First-principles data

With r²SCAN+rVV10, we obtain for triclinic VHBrCl6 (P1) a n(V 3d) per atom summed over filled states of 3.5, a barycentre of the filled part of the V 3d band referenced to the valence band edge Ev of -3.16 eV, a n(H 1s) per atom summed over filled states of 0.4, a barycentre of the filled part of the H 1s band referenced to the valence band edge Ev of -6.30 eV, a n(Br 4p) per atom summed over filled states of 4.9 and a barycentre of the filled part of the Br 4p band referenced to the valence band edge Ev of -2.29 eV.